Calculated properties

We ran dielectric-dependent r2SCAN hybrid on r2SCAN geometries on oxygen on the silicon site at the undissociated screw dislocation in Si (space group Fd-3m) (Burgers vector 1/2⟨110⟩, line along ⟨110⟩, core structure: glide set, reconstructed with a double period, one defect per 15.4 Å of line) (remark: the same calculation in r2SCAN missed its lab check) and found that its defect–dislocation binding energy for q = 0, positive for attraction is 2.48 eV.

When Cu substituting for Zn at the Zn core of a 30° Shockley partial in ZnSe (space group F-43m) (Burgers vector 1/6⟨112⟩, line along ⟨110⟩, glide plane (111), core structure: glide set, unreconstructed, one defect per 16.0 Å of line) is calculated with HSE06 on r2SCAN geometries (remark: the same calculation in r2SCAN missed its lab check in Si; includes the potential of a charged line, which depends on the cell), the binding energy to the dislocation (positive = attractive) at a Fermi level 0.62 eV above the VBM is 0.89 eV and the binding energy to the dislocation (positive = attractive) at a Fermi level 2 eV above the VBM is 0.91 eV.

When Ni on Si's site at the C core of the Frank partial of vacancy type in SiC (space group P63mc) (4H polytype, Burgers vector 1/4[0001], line along ⟨11-20⟩, fault plane (0001), lowest core structure found, one defect per 12.3 Å of line) is calculated with HSE06 on r2SCAN geometries (remark: the same calculation in r2SCAN missed its lab check in Si; the core shifts or is rebuilt, so it depends on the defects' spacing; an electronic state is unsure), the Eb to the dislocation (Eb > 0 attractive), EF at midgap, q_core = 0, q_bulk = -1 is 1.77 eV, the defect–dislocation binding energy for q = +1, positive for attraction is 3.20 eV and the defect–dislocation binding energy for q = 0, positive for attraction is 2.53 eV.

We ran HSE06 on r2SCAN geometries on C replacing Al at a mixed edge–screw threading dislocation with an a+c Burgers vector in AlN (space group P6_3mc) (1/3⟨11-23⟩ dislocation on (1-100), line parallel to [0001], energetically preferred core among those found, defect–defect distance along the line 10.0 Å) (remark: the same calculation in r2SCAN missed its lab check in Si; may not be converged with the cell's size) and found that its defect–dislocation binding energy for q = +1, positive for attraction is 4.40 eV and its defect–dislocation binding energy for q = -1, positive for attraction is 5.15 eV.

When H on an interstitial site at the 90° (edge) 1/2⟨111⟩ dislocation in Ta (space group Im-3m) (b = 1/2⟨111⟩, line direction ⟨112⟩, slip plane (110), defect spacing of 8.0 Å along the line) is calculated with r2SCAN on PBEsol geometries (remark: this method missed its lab check), the Eb to the dislocation, positive if attractive is 0.18 eV.

When substitutional Mn on the Ga site at the Ga-core vacancy-type Frank partial in GaAs (space group F-43m) (1/3⟨111⟩ partial dislocation, line along ⟨110⟩, fault in the (111) plane, core configuration of lowest energy found, periodic images of the defect 16.0 Å apart along the line) is calculated with dielectric-dependent r2SCAN hybrid on r2SCAN geometries (remark: the same calculation in r2SCAN missed its lab check in Si; includes the potential of a charged line, which depends on the cell), the defect–dislocation binding energy for q = -1, positive for attraction is 0.59 eV.

We ran HSE06 on r2SCAN geometries on B-site In at the 90° As-core Shockley partial in BAs (space group F-43m) (Burgers vector 1/6⟨112⟩, line along ⟨110⟩, glide plane (111), core structure: glide set, with the double-period reconstruction, one defect per 13.5 Å of line) (remark: the same calculation in r2SCAN missed its lab check in Si; the core shifts or is rebuilt, so it depends on the defects' spacing; includes the potential of a charged line, which depends on the cell) and found that its binding energy to the dislocation (positive = attractive) at a Fermi level 0.13 eV above the VBM is 1.93 eV and its binding energy to the dislocation (positive = attractive) at a Fermi level 0.89 eV above the VBM is 2.09 eV.

We ran dielectric-dependent r2SCAN hybrid on r2SCAN geometries on Ge on an interstitial site at the Shockley partial with a 90° angle between Burgers vector and dislocation line in Ge (space group Fd-3m) (Burgers vector 1/6⟨112⟩, line along ⟨110⟩, glide plane (111), core structure: glide set, with the single-period reconstruction, one defect per 16.1 Å of line) (remark: the same calculation in r2SCAN missed its lab check in Si; may include the metastable core's own relaxation; an electronic state is unsure) and found that its defect–dislocation binding energy for q = 0, positive for attraction is 2.37 eV.

When interstitial O at the prismatic ⟨a⟩ edge dislocation in Zr (space group P63/mmc) (Burgers vector 1/3⟨11-20⟩, line along [0001], glide plane (1-100), one defect per 10.2 Å of line) is calculated with r2SCAN on PBEsol geometries (remark: this method missed its lab check in other metals), the Eb to the dislocation, positive if attractive is 0.08 eV.

When Ga-site Cu at an a-type TED in GaN (space group P6_3mc) (Burgers vector 1/3⟨11-20⟩, line along [0001], glide plane (1-100), core structure: 8 ring, one defect per 10.4 Å of line) is calculated with DFT-r2SCAN (remark: this method missed its lab check in Si; the clean core has a lower form, which was corrected for), the binding energy to the dislocation (positive = attractive) at a Fermi level 0.5 eV above the VBM is 1.92 eV and the binding energy to the dislocation (positive = attractive) at a Fermi level 2.03 eV above the VBM is 1.69 eV.

When Na substituting for Zn at a c-type threading screw dislocation (TSD) in ZnO (space group P6_3mc) (Burgers vector b = [0001], ξ ∥ [0001], most stable core structure found, defect spacing of 10.4 Å along the dislocation line) is calculated with DFT-r2SCAN (remark: this method missed its lab check in Si), the defect–dislocation binding energy for q = -1, positive for attraction is 1.37 eV.

When Al-site Be at the 90° As-core Shockley partial in AlAs (space group F-43m) (Burgers vector 1/6⟨112⟩, line along ⟨110⟩, glide plane (111), core structure: glide set, with the double-period reconstruction, one defect per 16.1 Å of line) is calculated with HSE06 on r2SCAN geometries (remark: the same calculation in r2SCAN missed its lab check in Si; includes the potential of a charged line, which depends on the cell), the binding energy to the dislocation (positive = attractive) at a Fermi level 0.77 eV above the VBM is 0.54 eV and the binding energy to the dislocation (positive = attractive) at a Fermi level 1.45 eV above the VBM is 0.54 eV.

When interstitial Zn at the Ga-core 90° Lomer dislocation in GaP (space group F-43m) (Burgers vector 1/2⟨110⟩, line along ⟨110⟩, glide plane (001), core structure: 5/7 ring, one defect per 15.4 Å of line) is calculated with HSE06 on r2SCAN geometries (remark: the same calculation in r2SCAN missed its lab check in Si; may be much too strong, as the cell's other dislocations add to the shear; the crystal between the cell's cores is strongly sheared), the binding energy to the dislocation (positive = attractive) at a Fermi level 0.5 eV above the VBM is 1.77 eV and the binding energy to the dislocation (positive = attractive) at a Fermi level 1.59 eV above the VBM is 2.17 eV.

When V solute substituting for Nb at the edge dislocation with Burgers vector 1/2⟨111⟩ in Nb (space group Im-3m) (b = 1/2⟨111⟩, line direction ⟨112⟩, slip plane (110), defect spacing of 8.0 Å along the line) is calculated with DFT-PBEsol (remark: the same calculation in r2SCAN missed its lab check in other metals), the Eb to the dislocation, positive if attractive is 0.48 eV.

We ran RPBE on PBEsol geometries on Os replacing W at a ⟨100⟩ dislocation of edge character in W (space group Im-3m) (b = ⟨100⟩, line direction ⟨011⟩, slip plane (011), defect spacing of 8.9 Å along the line) (remark: the same calculation in r2SCAN missed its lab check) and found that its Eb to the dislocation, positive if attractive is 1.48 eV.

When Ge on C's site at the 30° Shockley partial in C (space group Fd-3m) (Burgers vector 1/6⟨112⟩, line along ⟨110⟩, glide plane (111), core structure: glide set, with its core atoms paired along the line, one defect per 10.1 Å of line) is calculated with dielectric-dependent r2SCAN hybrid on r2SCAN geometries (remark: the same calculation in r2SCAN missed its lab check in Si), the defect–dislocation binding energy for q = 0, positive for attraction is 2.14 eV.

When Ag interstitial at the perfect screw dislocation in ZnS (space group F-43m) (Burgers vector 1/2⟨110⟩, line along ⟨110⟩, core structure: shuffle set, in the middle of a six-membered ring, one defect per 15.2 Å of line) is calculated with DFT-r2SCAN (remark: this method missed its lab check in Si; the core shifts or is rebuilt, so it depends on the defects' spacing), the binding energy to the dislocation (positive = attractive) at a Fermi level 0.12 eV above the VBM is 1.34 eV and the binding energy to the dislocation (positive = attractive) at a Fermi level 2.52 eV above the VBM is 2.18 eV.

When B substituting for Ga at the Ga core of a 30° Shockley partial in GaSb (space group F-43m) (Burgers vector 1/6⟨112⟩, line along ⟨110⟩, glide plane (111), core structure: glide set, with its core atoms paired along the line, one defect per 17.3 Å of line) is calculated with HSE06 on r2SCAN geometries (remark: the same calculation in r2SCAN missed its lab check in Si; an electronic state is unsure), the binding energy to the dislocation (positive = attractive) at a Fermi level 0.1 eV above the VBM is 0.36 eV and the binding energy to the dislocation (positive = attractive) at a Fermi level 0.69 eV above the VBM is 0.36 eV.

When the Sb vacancy at the Sb core of the 30° Shockley partial in AlSb (space group F-43m) (Burgers vector 1/6⟨112⟩, line along ⟨110⟩, glide plane (111), core structure: glide set, with its core atoms paired along the line, one defect per 17.5 Å of line) is calculated with HSE06 on r2SCAN geometries (remark: the same calculation in r2SCAN missed its lab check in Si; includes the potential of a charged line, which depends on the cell), the binding energy to the dislocation (positive = attractive) at a Fermi level 0.14 eV above the VBM is 1.16 eV and the binding energy to the dislocation (positive = attractive) at a Fermi level 1.01 eV above the VBM is 1.78 eV.

We ran DFT-PBEsol on Al on Au's site at the 1/2⟨110⟩ 60° dislocation in Au (space group Fm-3m) (Burgers vector 1/2⟨110⟩, line along ⟨110⟩, glide plane (111), one defect per 8.7 Å of line) (remark: the same calculation in r2SCAN missed its lab check in other metals) and found that its Eb to the dislocation, positive if attractive is 0.17 eV.